DFT results

When a free-standing (110) film of 2 cation layers cut from tetragonal (P42/nmc) Hf0.5Zr0.5O2 (indexed on a 3.6 × 3.6 × 5.2 Å cell, Hf and Zr in alternate planes, in-plane lattice relaxed, with areas as cut, bare) is calculated with HSE06 on r2SCAN+rVV10 geometries (remark: not checked against measurements; the film left that phase as it relaxed, and what it became depends on the search), the slab energy in excess of the bulk crystal divided by the total area of both surfaces is 0.573 J/m^2, the ΔE_tot w.r.t. the bulk P21/c phase is 593.6 meV per cation and the magnitude of the vacuum potential step across the slab is 0.00 eV.

We ran r2SCAN+rVV10 on a (0001)-cut slab of B4 (wurtzite, P63mc) GaN with 6 cationic layers and vacuum on both sides (2×2 periodicity, ion pairs adsorbed at 2 per 35 Å², OH⁻ on the positive side and H⁺ on the negative side) (remark: not checked against measurements; unsure, as the film's gap is nearly or fully closed in r2SCAN+rVV10; includes the effect of the field from its faces' net charge) and found that its surface excess energy per unit area relative to the parent crystal and gaseous H2O at 0 K, averaged over both sides is 1.205 J/m^2, its relative energy (bulk P63mc wurtzite plus free H2O at 0 K set to zero) is 220.3 meV per cation and its reaction energy relative to the bare film per pair of charges added to the surfaces, with uptake of H2O (negative if favorable) is -5.045 eV.

When a free-standing (001) slab of polar orthorhombic (Pca21) ZrO2 with 2 cation layers (top and bottom surfaces each with 2 adsorbed H2O per 27 Å² cell, polar direction c) is calculated with r2SCAN+rVV10 (remark: not checked against measurements; includes the effect of the field from its faces' net charge; it may have no barrier to the lower form; only metastable), the surface excess energy per unit area relative to the parent crystal and gaseous H2O at 0 K, averaged over both sides is -0.092 J/m^2, the energy measured from the monoclinic (P21/c) bulk and a reservoir of free H2O at 0 K is -42.1 meV per cation and the ΔE above the lowest-energy configuration found for the same film is 91 meV per cation.